DFT results

We ran RPBE//r2SCAN+rVV10 on the reaction O-H* + O-InMe2* → (O)2InMe* + CH4 (later ligand exchange; following O-H* + InMe3 → O-InMe2* + CH4; the grafted In is bonded to one O of the surface) on amorphous SiO2 with 4.1 OH per nm² (1.45 nm² cell) (remark: not checked against measurements; includes a rearrangement after desorption; one patch of a glass that a learned potential made) and found that its desorption energy E_des (gaseous product) is -0.32 eV.